Calculated properties

Task: estimate the HSEsol result for the (11-20) surface of hexagonal-diamond Ge in P63/mmc (4.0 Å film, hydrogen-capped).
Answer: calculated band gap 3.45 eV

Task: estimate the PBE+D3(BJ) result for a two-dimensional crystal of indium(III) bromide (InBr₃) in No. 12 (2-layer stack).
Answer: mean distance to the closest neighbouring atom 2.710 Å, distance between the outermost atomic planes 9.519 Å and mean interlayer distance 6.379 Å

Task: estimate the PBE+D3(BJ) result for CdSnS2 in R3m.
Answer: average electron effective mass 0.57 mₑ

Task: estimate the vdW-DF-C09 result for magnesium tin oxide (MgSn₃O₄) in No. 107.
Answer: average electron effective mass 0.31 mₑ

Q: What does PBE give for the (11-20) face of vanadium niobium nitride (VNbN₂) in No. 156 (thickness t = 9.3 Å)?
A: The WF is 3.83 eV.

Q: What does r2SCAN give for Ti_Hf in hafnium zirconium nitride (HfZr₃N₄) in No. 65 (site fraction 1/4)?
A: The average DOS within approximately ±0.4 eV of the Fermi level is 0.325 states/eV per atom.

Q: What does LDA give for the (110) face of Ti-Mn-Ga compound TiMnGa₂ in No. 47 (thickness t = 6.6 Å) (remark: doubtful: it includes the strain energy of another functional's geometry)?
A: The γ_surf is 1.72 J m-2.

Q: What does PBE give for zirconium titanium nitride (ZrTi₂N₃) in No. 139?
A: The lattice parameter along the a axis is 3.109 Å and the length of lattice vector c is 13.15 Å.

Q: What does LAK give for Ga₃AlZnCdO₈ in No. 160 (remark: doubtful: it includes the strain energy of another functional's geometry)?
A: The heat of formation is -2.23 eV per atom.

Task: estimate the LDA result for a two-dimensional crystal of Al₈Te₄SeS₃ (remark: doubtful: it includes the strain energy of another functional's geometry).
Answer: mixing energy relative to isostructural Al₂TeSe and Al₂TeS sheets -0.522 meV per atom

Task: estimate the PBE result for the (001) face of B20 cobalt monosilicide (thickness t = 11.0 Å) (remark: doubtful: it includes the strain energy of another functional's geometry).
Answer: γ_surf 1.89 J m-2

Q: What does HSEsol give for molybdenum tungsten selenide (MoWSe₆) in No. 103 (remark: doubtful: it includes the strain energy of another functional's geometry)?
A: The energy of mixing ΔE_mix (reference states: WSe₃ and MoSe₃, both in space group P4/ncc) is -1.360 meV per atom.

Task: estimate the r²SCAN+D3(BJ)-ATM result for a neutral In vacancy (site 2 of 6) in In6Se5S in P1 (36-atom cell, from the pure elements) (remark: doubtful: it includes the strain energy of another functional's geometry).
Answer: energy of formation 2.84 eV

Q: What does r²SCAN+rVV10 give for a (010) surface slab of iridium nickel silicide (IrNiSi₂) (roughly 12 angstroms thick, using the ordered phase's crystallographic axes, outermost iridium atoms replaced by palladium)?
A: The average DOS within approximately ±0.2 eV of the Fermi level is 0.351 states/eV per atom.

Task: estimate the HSE06@PBE result for a sheet of Si3H.
Answer: calculated width of the largest electronic gap close to EF 1.492 eV and calculated HOMO-LUMO gap 1.492 eV

Q: What does r2SCAN give for the (010) face of yttrium tantalum silicide (YTaSi₂) in No. 26 (thickness t = 10.6 Å) (remark: doubtful: it includes the strain energy of another functional's geometry)?
A: The γ_surf is 1.56 J m-2.